Simulation summary

- CdF6Tl2Zn in No. 123, under 3 GPa pressure: r2SCAN theoretical band gap Eg 4.15 eV
- BiBr2I in No. 194: PBEsol mean atomic volume 32.2 Å³ per atom
- Ta3TiC2Ge2 in P3m1: rMS-RPBEl formation energy per atom -0.61 eV atom⁻¹
- Cu2FePd in No. 119: MACE-MPA-0 (machine-learned potential) formation energy per atom 0.00 eV atom⁻¹
- WFeNi6 in P4/mmm, at 7.5 GPa: PBEsol volumetric strain -2.860 %
- Hf3Rh6Y2Zr in No. 107: PET-OMat-S (machine-learned potential) (remark: without LO-TO splitting) maximum zone-center phonon frequency (no LO-TO splitting) 191 cm^-1
- MnNi3Pt in No. 107: MACE-MPA-0 (machine-learned potential) (remark: not the ground state) minimum optical phonon frequency ω_min at the Γ point (imaginary modes negative) 121.9 cm^-1
- NO2PbSb in No. 123: rSCAN electronic DOS in a window of about ±0.2 eV centered on the Fermi energy 0.090 states/eV per atom
- Na4TiVF10 in C2/m: PBEsol largest on-site spin moment 1.690 μB
- ordered ZnSe0.2Te0.8 in No. 8, uniaxial [001] strain of +1%: r2SCAN directionally averaged hole effective mass (harmonic mean) 0.246 m_e, strain energy per atom 0.679 meV per atom, uniaxial stress (tension positive) 0.844 GPa
- HfSnTaTe6 in No. 156: SCAN (remark: doubtful: it includes the strain energy of another functional's geometry) formation energy per atom -0.36 eV atom⁻¹
- B3Ga4P7 in No. 44: PBEsol directionally averaged hole effective mass (harmonic mean) 0.252 m_e
- BaMgO8SSe in No. 146, under 10 GPa pressure: PBEsol theoretical Eg (direct) 4.298 eV
- CMoNZr in No. 160: PBEsol electronic DOS in a window of about ±0.2 eV centered on the Fermi energy 0.368 states/eV per atom, mean carrier speed at the Fermi energy 5.053 10⁵ m/s
- IrMgMnPt in No. 216: LDA (remark: not the ground state) electronic DOS in a window of about ±0.2 eV centered on the Fermi energy 0.565 states/eV per atom, mean carrier speed at the Fermi energy 1.899 10⁵ m/s, spin polarisation in the vicinity of the Fermi level 86.07 %, largest on-site spin moment 3.211 μB
- N4TiVZr in No. 36: r2SCAN mean atomic volume 10.1 Å³ per atom
- Mg2Pb5Se2Te5 in No. 160: LDA (remark: doubtful: it includes the strain energy of another functional's geometry) formation energy per atom -0.58 eV atom⁻¹
- Sr4SeTe3 in Cmmm, +2.4% uniaxial strain along [100]: BLYP+D3 directionally averaged hole effective mass (harmonic mean) 0.393 m_e
- HgNa2SSe3Si in No. 8, at the lattice parameters of Ag2HgSiSSe3: PBEsol median photon energy hν for optical transitions 4.675 eV
- AuIrNi6 in No. 123: PBEsol formation energy per atom 0.05 eV atom⁻¹
- CaO6Pb2Zr in No. 216, at the lattice parameters of CaTiPb2O6: PBEsol absorption edge at α = 10 μm⁻¹ 3.876 eV, reflectance at 589 nm 19.10 %, index of refraction n for 589 nm light 2.553, Im(ñ) at 589 nm 0.000, index of refraction n for 193 nm light 2.150, Im(ñ) at 193 nm 1.516
- Al2B2Fe2Pd in No. 65: PBEsol electronic DOS in a window of about ±0.2 eV centered on the Fermi energy 0.447 states/eV per atom, spin polarisation in the vicinity of the Fermi level -0.23 %, largest on-site spin moment 1.000 μB
- CdHg3Zn3Te7 in R3m: PBEsol formation energy per atom -0.26 eV atom⁻¹
- CeNi2P2 in No. 139: LDA (VWN) (remark: doubtful: the average over energy may be far from the value at the Fermi level itself, and can even change the other way) electronic DOS in a window of about ±0.2 eV centered on the Fermi energy 1.102 states/eV per atom